{"formula": "orthorhombic NiTi₂O₅", "sg": "Cmcm", "xc": "r²SCAN", "largest atomic moment [μB]": 1.61, "magnetisation [T]": 0.00, "lead of parallel spins over the best other order [meV per magnetic atom]": -4}
{"formula": "monoclinic La₂RhCu", "sg": "P2₁/m", "xc": "r²SCAN", "formation energy [eV/atom]": -0.49}
{"formula": "Ca2Pt3O8", "sg": "R-3m", "xc": "HSE", "theoretical band gap [eV]": 2.91}
{"formula": "monoclinic CaGeN", "sg": "C2/m", "xc": "HSE", "theoretical band gap [eV]": 0.45}
{"formula": "NbCrCo", "sg": "Amm2", "xc": "r²SCAN", "remark": "the magnetic order is undecided", "largest atomic moment [μB]": 1.64, "magnetisation [T]": 0.53, "size of the spin polarisation at Fermi level [%]": 9, "lead of parallel spins over the best other order [meV per magnetic atom]": 2}
{"formula": "tetragonal OsGa₃", "sg": "P4₂/mnm", "case": "start: r²SCAN", "xc": "G0W0 from r2SCAN", "least direct gap by G0W0 from r2SCAN [eV]": 1.33, "excess of the least direct gap over the band gap by G0W0 from r2SCAN [eV]": 0.27}
{"formula": "CuP4Se4I", "sg": "Cmce", "xc": "HSE", "theoretical least direct gap [eV]": 2.52}
{"formula": "RbCu2S3", "sg": "C2/m", "xc": "r2SCANh", "formation energy [eV/atom]": -0.47}